Calculated properties

Crystal  Space group  Method  E<sub>f</sub> [eV per atom]  expt.
SbTi<sub>3</sub>  Pm-3n  r²SCAN  -0.44  -
FeP<sub>6</sub>Pt  Pn-3  r²SCAN  -0.52  -
BiBO3  R-3c  r²SCAN  -1.97  -
ZnBe7O8  P-42m  r²SCAN  -2.74  -
Tl2PdAs4Se6S2  P-1  r²SCAN+rVV10  -0.24  -
MoSSe<sub>3</sub>W  Pmn2<sub>1</sub>  r²SCAN+rVV10  -0.75  -
ZnHfN2  Pna21  HSE  -0.99  -
Al<sub>2</sub>NY<sub>6</sub>  Fm-3m  r²SCAN  -0.62  -
AlC<sub>4</sub>N<sub>14</sub>NaOSi<sub>6</sub>  P1  PBE0  -0.83  -
MgH2  Pa-3  r²SCAN  -0.23  MgH2 (P42/mnm): formation enthalpy = -74 kJ/mol (from hydrogen-saturated metal and H2 gas, van't Hoff plot)
Al<sub>3</sub>MnSb<sub>3</sub>Se  R3m  HSE  -0.46  -
V3Co2SiN  Fd-3m  r²SCAN  -0.77  -
BaLa<sub>4</sub>O<sub>13</sub>Si<sub>3</sub>  P-6  r²SCAN  -3.54  -
CsZnF3  P63/mmc  r²SCAN  -2.78  -
KNaTa2Si4O14  Pc  r²SCAN  -2.98  -
Al<sub>6</sub>C<sub>2</sub>Mn<sub>3</sub>  C2  r²SCAN  -0.14  -
AgMgBeAlTe4  I-4  HSE  -0.62  -
RuSb<sub>4</sub>  P2<sub>1</sub>/c  r²SCAN+rVV10  -0.03  -
Al<sub>3</sub>Li<sub>4</sub>NbO<sub>8</sub>  R3m  r²SCAN  -2.86  -
Ti2VO6  Pmn21  r²SCAN+U  -3.01  -
Os<sub>2</sub>RuZr<sub>6</sub>  I4/mmm  r²SCAN  -0.39  -
Ru<sub>2</sub>Y<sub>2</sub>Zr<sub>3</sub>  C2/c  r²SCAN  -0.29  -
Fe<sub>3</sub>Ir<sub>3</sub>Rh<sub>2</sub>  P4/mmm  r²SCAN  -0.03  -
YScSe3  Pnma  GGA-PBEsol  -1.81  -